When a Sb atom (in C4H10O2Sb; bonded to 2 O, and to O of the surface) of the adsorbed product of the step O-H* + Sb(OEt)3 → O-Sb(OEt)2* + EtOH on α-cristobalite SiO2(101) with 4.9 single silanols per nm² (coverage 0.61 per nm²) is calculated with HSE06 ΔSCF on r²SCAN+rVV10 geometries (remark: its lab check passed, but had no case like this; its calibration, in a metal, may not carry over; the product may have lower forms; less sure, as electrons probably drifted into a level that the hole pulls down), the Sb 3d5/2 binding energy (referenced to the vacuum level of the adsorbate-free surface, calibrated to one measured line) is 536.27 eV.
When a Sb atom (in C4H10O2Sb; bonded to 2 O, and to N of the surface) of the adsorbed product of the step N-H* + Sb(OEt)3 → N-Sb(OEt)2* + EtOH on β-Si3N4(0001) with 6.0 NH2 and 6.0 NH per nm² (coverage 0.67 per nm²) is calculated with HSE06 ΔSCF on r²SCAN+rVV10 geometries (remark: its lab check passed, but had no case like this; its calibration, in a metal, may not carry over; the product may have lower forms; less sure, as electrons probably drifted into a level that the hole pulls down), the Sb 3d5/2 binding energy (referenced to the vacuum level of the adsorbate-free surface, calibrated to one measured line) is 534.17 eV.